Calculated properties

At the LAK on r2SCAN+rVV10 geometries level, vanadium-doped 2H-WSe2 (P63/mmc) at a doping level of 5.0×10²⁰ atoms/cm³ (3.12% W-site substitution) (periodically doped bulk layered solid, neutral dopants, cell held at the pristine r2SCAN+rVV10 size and shape, no spin-orbit interaction) (remark: not checked against measurements) shows a center of gravity of the vanadium d level in the conduction band referenced to the valence band maximum of 1.86 eV, a minimum energy E_min of the V d-derived band in the CB (vs. VBM) of 1.61 eV, an upper edge of the vanadium d resonance in the conduction band with respect to the valence-band maximum of 2.02 eV, an electron filling of the vanadium d level resonant with the conduction band of 0.0 % and a V contribution to the V d-derived level in the conduction band of 31 %.